Computed values

Crystal & Case & Functional & Remark & Initial-state Hf 4f core-electron binding energy shift (ΔCEBE) induced by the defect on one atom lying 3.1 Å from its centre, the higher in value of 2 classes at that radius [eV] & Initial-state O 1s core-level shift (CLS) in binding energy due to the defect for a single atom at 3.2 Å from its centre (lower in value of 2 inequivalent sites there) [eV] & Initial-state O 1s core-electron binding energy shift (ΔCEBE) induced by the defect on one atom lying 3.2 Å from its centre, the higher in value of 2 classes at that radius [eV] & Defect-induced initial-state Hf 4f CLS of a single atom at 3.3 Å from the centre of the defect [eV] & Initial-state O 1s core-level shift (CLS) in binding energy due to the defect for a single atom at 3.4 Å from its centre (lower in value of 2 inequivalent sites there) [eV] & Initial-state O 1s core-electron binding energy shift (ΔCEBE) induced by the defect on one atom lying 3.4 Å from its centre, the higher in value of 2 classes at that radius [eV] \\
\hline
bilayer of a-HfO$_2$ on top of a-In$_2$O$_3$ & O vacancy with added S (charge +6; 2.2 Å into the amorphous HfO2 from the interface; nearest its centre are S at 0.0 Å, O at 1.5 Å and O at 1.5 Å) in a stack & PBEsol on HSE06 geometries & atoms' shifts narrowly missed their lab check; one small model of the interface; includes a wider rearrangement of the stack & 1.06 & 0.86 & 0.95 & 0.58 & 0.11 & 1.12 \\